Computed values

Formula  Functional  Result
cubic BaO (100) grown on rock-salt MgO (100)  r2SCAN+rVV10 with HSE06 band edges  valence offset (film less substrate) 1.06 eV; conduction offset (film less substrate) -2.41 eV
R-3m SnSb2Te4(0001) on R-3 CaPtF6(01-12)  r2SCAN+rVV10 with HSE06 band edges  valence offset (film less substrate) 4.10 eV; conduction offset (film less substrate) -0.330 eV
SiC (110) (F-43m)/cubic SrO (100) junction  r2SCAN+rVV10  work of separation 0.977 J/m²; shortest distance across 1.65 Å; interface dipole 2.06 eV
tetragonal NiF2 (100)/cubic SrTiO3 (110) junction  r2SCAN+rVV10  work of separation 1.96 J/m²; shortest distance across 1.94 Å; interface dipole 1.60 eV